First-principles data

crystal, space group, theory, result
Sr6IrAg, P-31c, r2SCAN, formation enthalpy -0.17 eV atom⁻¹
SrSnO3, C2/m, r2SCAN, first-order pressure coefficient of the electronic gap 55.7 meV/GPa; calculated dE_g/d ln V -6.15 eV; calculated V(∂Eg^dir/∂V) -6.70 eV; inverse volume compressibility 110 GPa
K2CuAsBr6, Fm-3m, r²SCAN+rVV10 shifted to the HSE06 gap, zero-frequency electronic refractive index 2.63; optical dielectric constant 6.93; refractive index at 589 nm 3.49; direct absorption edge (α = 1 μm⁻¹) 2.31 eV; calculated offset of the absorption onset above the band gap 1.39 eV; direct absorption edge (α = 10 μm⁻¹) 2.31 eV
Nd2Tc2O7, Fd-3m, r2SCAN, average atomic basin volume of neodymium from Bader analysis 15.9 Å^3; average atomic basin volume of technetium from Bader analysis 11.0 Å^3; average atomic basin volume of oxygen from Bader analysis 12.7 Å^3
Y2Al2Sn, P4/mbm, r2SCAN, Y 4d PDOS per atom integrated over occupied states 2.1; Y 4d-band center vs. EF (occupied states) -1.89 eV; Al 3p PDOS per atom integrated over occupied states 2.3; Al 3p-band center vs. EF (occupied states) -2.63 eV; Sn 5s PDOS per atom integrated over occupied states 1.3; Sn 5s-band center vs. EF (occupied states) -7.97 eV
KCeI4, C2/m, r²SCAN+rVV10, V/N 46.1 A^3/atom
C9H13N5O5, P21, r²SCAN+rVV10 shifted to the HSE06 gap, zero-frequency electronic refractive index 1.72; optical dielectric constant 2.96; refractive index at 589 nm 1.77; long-wavelength Δn 0.359; 589 nm birefringence 0.431; Abbe number 20
C17H17ClN2O2, Pc, r²SCAN + SOC, magnitude of the valence-band spin splitting 0.00 meV; spin-splitting energy ΔE (CB) 0.00 meV
Ni2Pt2Cu, Immm, r2SCAN, density of states at the Fermi energy including spin-orbit interaction 0.79 per eV per atom; cohesive energy per atom with spin-orbit coupling (SOC) 4.70 eV atom⁻¹
Ba2Rh5Sn4, Fmmm, r2SCAN, barium 5d density of states at the Fermi energy per eV per barium atom 0.31; rhodium 4d density of states at the Fermi energy per eV per rhodium atom 0.53; tin 5s density of states at the Fermi energy per eV per tin atom 0.060; tin 5p density of states at the Fermi energy per eV per tin atom 0.40
C8H10CuN4O6, P-1, r²SCAN+rVV10 shifted to the HSE06 gap, direct absorption edge (α = 1 μm⁻¹) 4.29 eV; calculated offset of the absorption onset above the band gap 0.96 eV; direct absorption edge (α = 10 μm⁻¹) 4.88 eV; optical absorption coefficient for vertical transitions at a wavelength of 589 nm 0.00 per μm; limiting efficiency of a 0.5-micrometre-thick solar cell based on the direct absorption spectrum 0.4 %
Sr2Mg4AgAu3, P-4m2, r2SCAN, V/N 24.1 A^3/atom
Sc2MgHfAs4, P2/m, r2SCAN, reflectivity for light of wavelength 450 nm 40 %; reflectivity for light of wavelength 550 nm 46 %; reflectivity for light of wavelength 633 nm 45 %; reflectivity for light of wavelength 650 nm 44 %
KPu2F8, C2/m, r²SCAN+U, magnetic moment at the Pu site 4.02 μB
C10H22Cl4N2Pt, P2_1/c, r²SCAN+rVV10, electron effective mass 3.80 m₀
Rb3Y2ScSe6, C2/m, r²SCAN+rVV10 shifted to the HSE06 gap, direct absorption edge (α = 1 μm⁻¹) 3.39 eV; calculated offset of the absorption onset above the band gap 0.79 eV; direct absorption edge (α = 10 μm⁻¹) 3.48 eV; optical absorption coefficient for vertical transitions at a wavelength of 589 nm 0.00 per μm; limiting efficiency of a 0.5-micrometre-thick solar cell based on the direct absorption spectrum 1.4 %
RbTlBeF4, P21/m, r2SCAN, electron effective mass 1.10 m₀
K2NiF4-type Sr2HfO4, -, r2SCAN, electron DOS effective mass 1.2 m₀; conduction band effective density of states Nc at 300 K 3.1e+19 per cm³; CB1–CB2 separation 0.29 eV; hole effective mass 1.8 m₀; hole DOS mass mdh 3.6 m₀; effective valence band density of states (300 K) 1.7e+20 per cm³
CuNbF6, P-31c, r²SCAN + SOC, magnitude of the valence-band spin splitting 0.00 meV; valence-band spin-splitting coefficient α 0.00 eV Å; spin-splitting energy ΔE (CB) 0.00 meV; conduction-band spin-splitting coefficient α 0.00 eV Å
Ca3Ag8In, R3m, r2SCAN, calcium 3d density of states at the Fermi energy per eV per calcium atom 0.42; silver 4d density of states at the Fermi energy per eV per silver atom 0.043; indium 5s density of states at the Fermi energy per eV per indium atom 0.064; indium 5p density of states at the Fermi energy per eV per indium atom 0.83
CsLi2(OH)3, P2_1/m, r2SCAN, bulk modulus B0 28 GPa
Ca3Ag5F12, P-62m, r2SCAN, ρλ figure of merit along the worst transport axis 600 ×10⁻¹⁶ Ω m²; transport spin polarization -98 %
TaCu2Zn, P4mm, r2SCAN, spectral width of the indefinite-permittivity range 0.00 eV; average interband ε₂ between 800 and 2500 nm 35
C4HN5, P21/c, r²SCAN+rVV10 shifted to the HSE06 gap, zero-frequency electronic refractive index 1.79; optical dielectric constant 3.22; refractive index at 589 nm 1.84; long-wavelength Δn 0.405; 589 nm birefringence 0.440; Abbe number 25